crystal & case & method & remark & spin population summed over all Hf atoms [electrons] & spin population summed over all O atoms [electrons] & spin population summed over all V atoms [electrons] \\
\hline
m-hafnium oxide & vanadium-for-Hf substitution, defect charge +2, electron spin 1/2, point symmetry ~C1 & HSE06 & a lower, rearranged state exists & -0.03 & 1.05 & -0.02 \\